Calculated properties

HSE06 run on AgCuF3 (Pnma, No. 62), (001) surface plane, 11.0 Å film (remark: doubtful) finished: ionization potential = 7.5 eV
PBEsol run on Mg2Rh3In (P4/mmm, No. 123), (110) surface plane, 4.4 Å film finished: work function φ = 4.1 eV
SOGGA run on B2S2O9 (C2), sheet, 1 layer finished: ionization potential = 9.5 eV
r2SCAN run on Cu2Si (P-62m, No. 189), (10-10) surface plane, 15.9 Å film finished: N(E) within ~0.2 eV of EF = 0.266 states/eV per atom